Computed values

1. polar o-ZrO$_{2}$ with 12.5% of the cations replaced by Ga and 3.12% of the O sites left vacant as compensation, (111) film, +2% biaxial strain, one Zr$_{28}$Ga$_{4}$O$_{62}$ SQS: r²SCAN+rVV10 (remark: the polar phase is strongly distorted) mean bond length at Ga sites 1.947 Å